Simulation summary

## Co(cyclo[C(CHCH3)CHCHCHCH])(EtCp) adsorbed on Si-terminated CoSi2(111) precovered with 16.1 Si per nm², 1.49 nm² cell
rev-vdW-DF2 results
minimum adsorbate–surface C–Si distance: 1.97 Å
longest C-C bond length in the adsorbate: 1.53 Å
longest cobalt-carbon bond length in the adsorbate: 2.09 Å